Calculated properties

tetragonal Sr3Ag2Fe2O5S2 (I4/mmm) by r2SCAN => volume 15.4 Å³/atom
InGeSbO6 (P42nm) by HSE06 => calculated least direct gap 2.64 eV, calculated band gap with spin-orbit coupling 2.64 eV, calculated least direct gap with spin-orbit coupling 2.64 eV
monoclinic KMnP4O12 (C2/m) by r2SCAN+U (remark: elastically unstable) => elastic constant (C46) -8.3 GPa
Nb3Mn8In (Cm) by r2SCAN => net moment 0.00 μB/atom
tetragonal ScNi4Al8 (I4/mmm) by r2SCAN => elastic constant (C11) 297 GPa, elastic constant (C12) 70.4 GPa, elastic constant (C13) 60.7 GPa, elastic constant (C33) 278 GPa, elastic constant (C44) 75.6 GPa, elastic constant (C66) 96.6 GPa
Ca2V3O8 (P63) by r2SCAN+U => largest spin moment within a sphere 0.76 μB, best other order less best altermagnet -2.1 meV per magnetic atom
Sr3NiZn3 (C2/m) by r2SCAN => bulk modulus 31 GPa
MgPd7Se2 (I4/mmm) by r2SCAN => states at the Fermi level per eV per atom of its element (Pd 4d) 0.62, states at the Fermi level per eV per atom of its element (Se 4p) 0.93
orthorhombic PbGa2O4 (Ama2) by r2SCAN => bulk modulus 67 GPa
rhombohedral Y8GeTe4Se3 (R-3m) by r2SCAN+rVV10 => permittivity at 633 nm (ε1) 0.86, permittivity at 633 nm (ε2) 6.2
tetragonal YRhBi2 (P4/nmm) by r2SCAN+rVV10 => mean Bader basin volume (Y) 16.4 Å³, mean Bader basin volume (Rh) 20.6 Å³, mean Bader basin volume (Bi) 30.2 Å³
Sc2Ti2O5Se2 (I4/mmm) by r2SCAN => electrons per atom (filled shells, Se 4p) 4.7, band centre from the valence band top (filled shells, Se 4p) -1.46 eV
NaCuCrCl6 (C2) by r2SCAN+U => net moment 0.00 μB/atom
orthorhombic Ga2GeO5 (Cmcm) by HSE06 => calculated least direct gap 4.76 eV, calculated band gap with spin-orbit coupling 4.55 eV
Pd4GaAl3 (R-3m) by r2SCAN => permittivity at 633 nm (ε1) -6.6, permittivity at 633 nm (ε2) 1.7
hexagonal CoAl6Si2 (P-62m) by r2SCAN => nearest neighbours (Co–Al) 2.43 Å, nearest neighbours (Al–Si) 2.52 Å